First-principles data

We ran r2SCAN on CuMgP in P-62m and found that its lattice parameter a is 6.315 angstrom, its c is 3.800 angstrom, its density ρ is 4.511 g/cm³, its mean nearest-neighbour (NN) spacing is 2.479 angstrom and its closest atom–atom distance is 2.408 angstrom.
When GaCd4P7 in P1 (close pair) is calculated with HSE06, the lattice parameter a is 7.732 angstrom, the b-axis lattice constant is 7.491 angstrom, the c is 9.985 angstrom and the closest separation of the Ga atom pair is 2.464 angstrom.
We ran r2SCAN on a Hf atom occupying a Sn lattice site (Hf_Sn) in Ruddlesden–Popper Sn2Ba3O7 (1 in 4) and found that its lattice parameter a is 4.152 angstrom, its c is 21.64 angstrom, its average distance from the dopant site to its 6 nearest neighbors is 2.083 angstrom and its ΔV/V (per-atom volumes) is 0.547 %.
We ran r2SCAN on Sb substituting for Ga (site 1 of 2) in monoclinic Ga2S3 in Cc (1 in 24) and found that its lattice parameter a is 11.31 angstrom, its b-axis lattice constant is 6.530 angstrom, its c is 7.095 angstrom, its average distance from the dopant site to its 4 nearest neighbors is 2.669 angstrom and its ΔV/V (per-atom volumes) is 1.788 %.
We ran HSE06 on a Rh atom occupying a P lattice site (Rh_P) in chalcopyrite-type CuPN2 (25% Rh) and found that its lattice parameter a is 4.511 angstrom, its c is 7.982 angstrom, its average distance from the dopant site to its 4 nearest neighbors is 1.922 angstrom and its ΔV/V (per-atom volumes) is 5.656 %.
When substitutional vanadium in fcc Ni (1 in 27) is calculated with PBEsol, the lattice parameter a is 3.468 angstrom, the average distance from the dopant site to its 12 nearest neighbors is 2.443 angstrom and the ΔV/V (per-atom volumes) is 0.344 %.
We ran r2SCAN+D3(BJ) on a Bi atom occupying a Te lattice site (Bi_Te) (site 1 of 4) in GaAuTe2 in P1 (1 in 12) and found that its lattice parameter a is 4.359 angstrom, its b-axis lattice constant is 7.352 angstrom, its c is 8.116 angstrom, its average distance from the dopant site to its 4 nearest neighbors is 2.805 angstrom and its ΔV/V (per-atom volumes) is -1.582 %.
We ran r2SCAN on PbCaSr2Te4 in P2/m and found that its lattice parameter a is 8.072 angstrom, its b-axis lattice constant is 4.662 angstrom and its c is 8.093 angstrom.
We ran HSE06 on a Se atom occupying a Te lattice site (Se_Te) (4-fold site) in Cs2Te3 in Immm (1 in 21) (remark: doubtful: the cells may differ in a second way, such as a distortion that only some of them made, so their differences needn't come from the stated change) and found that its lattice parameter a is 4.500 angstrom, its b-axis lattice constant is 8.949 angstrom, its c is 11.16 angstrom, its average distance from the dopant site to its 4 nearest neighbors is 2.886 angstrom and its ΔV/V (per-atom volumes) is 1.601 %.
When a slab model of the (110) surface of Al2CoFe (about 8 Å thick) is calculated with PBEsol, the lattice parameter a is 4.002 angstrom, the b-axis lattice constant is 5.660 angstrom, the mean nearest-neighbour (NN) spacing is 2.434 angstrom and the thickness between the outermost atoms is 6.242 angstrom.
We ran r2SCAN on a Zr atom occupying a Sn lattice site (Zr_Sn) in rock-salt SnTe (1 in 16) and found that its lattice parameter a is 6.350 angstrom and its ΔV/V (per-atom volumes) is -0.972 %.
When AlIn2F6 in C2/m is calculated with r2SCAN, the lattice parameter a is 7.872 angstrom, the b-axis lattice constant is 7.199 angstrom, the c is 4.762 angstrom and the angle β between the conventional lattice vectors a and c is 112.9 degrees.